With r²SCAN, we obtain for In at the vanadium position in titanium vanadium oxide Ti2VO6 [C222] (substituted fraction x = 1/4) an energy of substitution of 2.49 eV. With DFT-LDA, we obtain for blue gold (AuIn2) a density of states within about 0.2 eV of the Fermi energy of 0.344 states/eV per atom and a Fermi velocity averaged over the Fermi surface of 11.53 10⁵ m/s.